Calculated properties

Task: estimate the WC result for Ga substituting for Zn in SrAu3Zn2 (P6/mmm) (1 in 12).
Answer: electronic density of states near the Fermi level (within about 0.4 eV) 0.385 states/eV per atom